Simulation summary

Cd1 Cl6 P1 Tl1 [P312] by PBEsol → K0 20 GPa
Br2 I2 Sn1 [C2/c] by HSE06+D3(BJ) → K0 9 GPa
Al2 In1 Zn4 [C2/m] by PBEsol → K0 71 GPa
As3 Mg1 O6 Rb1 [R3] by PBEsol → K0 20 GPa
IrRhCdIn [F-43m] by LDA+SOC → K0 200 GPa
Zr4NiCu3 [P4/mmm] by PET-OMat-S (machine-learned potential) → K0 119 GPa
B2 N1 P1 [R3m] by GFN1-xTB (tight binding) → K0 214 GPa
Cl1 Cs2 F1 [R-3m] by PBEsol → K0 19 GPa
Cs6Te2SeS [P3] by PBEsol → K0 14 GPa
ordered AuGaSe0.5Te1.5 [C2] by PBEsol → K0 57 GPa
Au1 Mo1 Zr2 [Fm-3m] by MACE-MPA-0 (machine-learned potential) → K0 167 GPa
Hg3 Mg3 S4 Se2 [Cm] by PBEsol → K0 54 GPa
Ag5 Cr1 [Cmmm] by PBEsol → K0 115 GPa
Cl6 Mn1 Na2 Sn1 [R3] by PBEsol → K0 30 GPa
NbVCo10 [C2/m] by MACE-MPA-0 (machine-learned potential) → K0 196 GPa
O6 Pb1 Sn1 Ti2 [I4mm] by PET-OMAD-S+D3(BJ) (machine-learned potential) (remark: doubtful: it relaxed to a cell whose proportions differ from the given one's by over 8%) → K0 108 GPa